DFT results

formula & symmetry & case & method & result \\
\hline
ordered Sn0.5Si0.125Ge0.375 & Cm, monoclinic & +1% uniaxial strain along [001] & SOGGA & lowest optical phonon at the zone centre (negative if imaginary) 31.72 cm⁻¹ \\
LaMoNAs & P4/nmm, tetragonal & - & BEEF-vdW & energy of formation -0.64 eV per atom \\